1. V2Ni3Pd (space group Pmm2): r2SCAN Drude plasma energy ħΩ_p 4.73 eV, v$_{F}$,rms 3.51 ×10⁵ m/s, resistivity–mean free path product (ρλ) 8.11 ×10⁻¹⁶ Ω m², ħω_p,min 2.42 eV, Drude plasma energy (maximum over directions) 6.05 eV, resistivity scaling figure of merit ρλ for the best axis 5.14 ×10⁻¹⁶ Ω m²
2. Ti$_{5}$ZnSb$_{3}$ (space group P6$_{3}$/mcm): r2SCAN elastic tensor component C$_{11}$ 238 GPa, elastic tensor component C$_{12}$ 81.8 GPa, elastic tensor component C$_{13}$ 58.1 GPa, elastic tensor component C$_{33}$ 257 GPa, elastic tensor component C$_{44}$ 71.6 GPa
3. Ca$_{2}$MgAg$_{3}$Zn$_{4}$ (space group P$\bar{4}$m2): r2SCAN reflectance at 450 nm 72 %, reflectance at 550 nm 83 %, reflectance at 633 nm 84 %, reflectance at 650 nm 85 %
4. GdTbO2Br2 (space group P4mm): HSE06 (remark: 4f levels left out) calculated E$_{g}$ 5.57 eV
5. Na$_{3}$BiPu$_{2}$Se$_{6}$ (space group C2/m): r2SCAN+rVV10 Bader partial charge averaged over Na sites 0.86 e, Bader partial charge averaged over Bi sites 1.19 e, Bader partial charge averaged over Pu sites 1.73 e, Bader partial charge averaged over Se sites -1.20 e
6. ScCuAgZn (space group F$\bar{4}$3m): r2SCAN bulk modulus 104 GPa
7. Sr$_{3}$P$_{4}$O$_{13}$ (space group P$\bar{1}$): r2SCAN slope of E$_{g}$ versus pressure 80.2 meV/GPa, calculated dE_g/d ln V -4.82 eV, calculated derivative of the smallest direct gap with respect to ln V -4.87 eV, bulk modulus B 60.2 GPa
8. Sc3Mg5 (space group Im-3m): r2SCAN first-neighbor distance r(Mg–Mg) 3.11 angstrom, nearest-neighbour bond length d(Sc–Mg) 3.11 angstrom
9. C$_{9}$H$_{5}$FN$_{2}$O$_{3}$ (space group P2$_{1}$/c): r2SCAN+rVV10 calculated E$_{g}$ 2.55 eV
10. Yb$_{2}$SnGe$_{2}$ (space group P4/mbm): r2SCAN real part of the relative permittivity at 633 nm 1.9, Im(ε) at 633 nm 24
11. LaAuS$_{2}$ (space group P2$_{1}$/m): r2SCAN+rVV10 conduction-band effective mass 0.48 m0
12. MnPtGe (space group P$\bar{6}$m2): r2SCAN Mn 3d orbital occupancy per atom 5.5, occupied Mn 3d band center relative to the Fermi level -3.40 eV, Pt 5d orbital occupancy per atom 9.0, occupied Pt 5d band center relative to the Fermi level -4.20 eV, Ge 4s orbital occupancy per atom 1.5, occupied Ge 4s band center relative to the Fermi level -9.46 eV
13. BaY(BO3)2 (space group R-3): HSE06 size of the largest magnetic moment inside any oxygen atomic sphere 0.12 Bohr magnetons
14. Ba$_{3}$Ga$_{2}$Ge$_{3}$ (space group Cmcm): r2SCAN formation energy -0.60 eV per atom
15. MgHfGa$_{6}$ (space group P4/mmm): r2SCAN ρ × λ (worst axis) 12.2 ×10⁻¹⁶ Ω m²
16. ScZr$_{3}$Nb (space group P$\bar{1}$): r2SCAN unscreened free-electron (Drude) plasma energy 2.46 eV, minimum unscreened ħω_p over polarizations 2.19 eV, position of the lowest plasmon resonance 16.21 eV, −ε$_{1}$/ε$_{2}$ at 633 nm 0.14, solar absorptivity of the opaque material 37 %, daylight transmittance of a 10 nm film 20 %